Computed values

Sn₃AuNa₂ [P6₃/mmc], neutral vacant Na site (16-fold site), 24-atom cell by r2SCAN → mean outward NN displacement Δr around the defect -0.008 Å, largest atomic shift in the host crystal 0.136 Å
Y3CoAl3Si2 [P31m], neutral Si vacancy, 27-atom cell by r2SCAN → mean outward NN displacement Δr around the defect 0.006 Å, largest atomic shift in the host crystal 0.079 Å
Al2V2O7 [C2/c], neutral O vacancy (site 2 of 4), 44-atom cell by PBEsol → mean outward NN displacement Δr around the defect 0.102 Å, largest atomic shift in the host crystal 0.608 Å
InSc₇ [Fm-3m], neutral vacant Sc site (next to 12 Sc), 32-atom cell by r2SCAN → mean outward NN displacement Δr around the defect 0.033 Å, largest atomic shift in the host crystal 0.033 Å
Au2InGa2 [P63/mmc], neutral In vacancy, 30-atom cell by r2SCAN → mean outward NN displacement Δr around the defect -0.023 Å, largest atomic shift in the host crystal 0.072 Å
W₅Nb₃ [Im-3m], neutral vacant W site (next to 8 W), 32-atom cell by r2SCAN → mean outward NN displacement Δr around the defect -0.018 Å, largest atomic shift in the host crystal 0.018 Å
GeSiC₃ [Cm], neutral vacant C site (site 3 of 6), 30-atom cell by r2SCAN → mean outward NN displacement Δr around the defect 0.227 Å, largest atomic shift in the host crystal 1.650 Å
LaCaSe₂ [P4/mmm], neutral Ca-on-La antisite defect, 32-atom cell by r2SCAN → mean outward NN displacement Δr around the defect -0.053 Å, largest atomic shift in the host crystal 0.056 Å
La2ZrRh4Sb3 [P-4m2], neutral Rh vacancy (site 1 of 3), 30-atom cell by r2SCAN → mean outward NN displacement Δr around the defect -0.157 Å, largest atomic shift in the host crystal 0.162 Å
Cu₂AgPd₃ [P4/mmm], neutral vacant Ag site, 24-atom cell by r2SCAN → mean outward NN displacement Δr around the defect -0.036 Å, largest atomic shift in the host crystal 0.054 Å
Ca2Zn3Ga4Sn [P-4m2], neutral Ga vacancy (site 2 of 3), 30-atom cell by r2SCAN → mean outward NN displacement Δr around the defect -0.077 Å, largest atomic shift in the host crystal 0.123 Å
Al₄Zn₃PdCa₂ [P-4m2], neutral vacant Al site (site 1 of 3), 30-atom cell by r2SCAN → mean outward NN displacement Δr around the defect -0.019 Å, largest atomic shift in the host crystal 0.085 Å
orthorhombic perovskite CrYbO₃, neutral vacant O site (4-fold site), 40-atom cell by PBEsol → mean outward NN displacement Δr around the defect -0.026 Å, largest atomic shift in the host crystal 0.064 Å
GaIr₃Y₂ [R-3m], neutral Y-on-Ga antisite defect, 48-atom cell by r2SCAN → mean outward NN displacement Δr around the defect 0.102 Å, largest atomic shift in the host crystal 0.113 Å
MnCaSrO₄ [I4mm], neutral vacant Sr site, 28-atom cell by r2SCAN → mean outward NN displacement Δr around the defect 0.068 Å, largest atomic shift in the host crystal 0.168 Å
SnVNb₁₄ [P4/mmm], neutral vacant Nb site (site 2 of 5), 32-atom cell by r2SCAN → mean outward NN displacement Δr around the defect -0.143 Å, largest atomic shift in the host crystal 0.186 Å
MoW₃Ta₄ [Pmmm], neutral vacant Ta site (next to 8 W), 32-atom cell by r2SCAN → mean outward NN displacement Δr around the defect -0.075 Å, largest atomic shift in the host crystal 0.081 Å
Ag3In [C2/m], neutral Ag vacancy (site 1 of 3), 32-atom cell by r2SCAN → mean outward NN displacement Δr around the defect -0.041 Å, largest atomic shift in the host crystal 0.085 Å
Ga₇Pt₄Sr₃ [P-1], neutral vacant Pt site (5-fold site), 28-atom cell by r2SCAN → mean outward NN displacement Δr around the defect 0.138 Å, largest atomic shift in the host crystal 0.562 Å
GeSi3 [Pm], neutral Si vacancy (site 2 of 12), 32-atom cell by PBEsol → mean outward NN displacement Δr around the defect 0.388 Å, largest atomic shift in the host crystal 0.703 Å
Al₃NiRu₂U₃ [P31m], neutral Ru-on-U antisite defect, 27-atom cell by PBEsol → mean outward NN displacement Δr around the defect -0.036 Å, largest atomic shift in the host crystal 0.776 Å
La₆Sb₂AsTe₃ [P-1], neutral Te-on-Sb antisite defect, 36-atom cell by r2SCAN → mean outward NN displacement Δr around the defect 0.042 Å, largest atomic shift in the host crystal 0.058 Å
L21 AlCo₂Nb, neutral Co-on-Nb antisite defect, 32-atom cell by r2SCAN → mean outward NN displacement Δr around the defect -0.066 Å, largest atomic shift in the host crystal 0.066 Å
Cs2NaInH6 [Fm-3m], neutral In vacancy, 40-atom cell by PBEsol → mean outward NN displacement Δr around the defect -0.176 Å, largest atomic shift in the host crystal 2.221 Å